Calculated properties

Formula; Space group; System; Theory; Pt–P nearest-neighbour bond length for charge -2 [Å]; Pt off-site displacement, q = -2 [Å]
InAlP₂; P-4m2; Pt_Al; DD-RSH-CAM; 2.36; 0.01